1. α-quartz GeO2, (H_i + V_O) complex, charge -1, C2 symmetry, atom: the defect's H, with 1 O as neighbours: r²SCAN (remark: the structure may be metastable in r2SCAN) H...O separation to the closest acceptor toward which the O-H bond is directed 2.07 Å, oxygen–oxygen distance from the donor to the closest acceptor that its O–H bond points towards 2.53 Å, θ(O-H...O) to the closest acceptor in front of the O-H bond 107 degrees
2. zircon (ZrSiO4), (H_i + Y_Zr) complex, charge 0, C1 symmetry, atom: the defect's H, with 1 O as neighbours: r²SCAN (remark: the structure may be metastable in r2SCAN) H...O separation to the closest acceptor toward which the O-H bond is directed 1.88 Å, oxygen–oxygen distance from the donor to the closest acceptor that its O–H bond points towards 2.86 Å, θ(O-H...O) to the closest acceptor in front of the O-H bond 167 degrees